Simulation summary

The reaction [C2H3O2]* + HfCl4 → Cl* + [C2H3O2]HfCl3 at a full inhibitor layer of acetic acid (bound by AcOH + OH* → C2H3O2* + H2O; 0.7 per nm²) on methylated amorphous SiO2 with 2.8 Si-CH3/nm² and 1.4 OH/nm² (model of SiOCH) (1.45 nm² cell, gas at 10 Pa) was studied in transition-state theory on ωB97M-V//r2SCAN+rVV10 (remark: not checked against measurements; one patch of a glass that a learned potential made; the slab may have a lower form; with estimated vibrations), where its log10 of the net rate per site in s⁻¹ at 150 °C, for this reaction in the absence of competing ones equals -4.7, its log10 of the net rate per site in s⁻¹ at 250 °C, for this reaction in the absence of competing ones equals -4.0 and its log10 of the net rate per site in s⁻¹ at 350 °C, for this reaction in the absence of competing ones equals -3.6.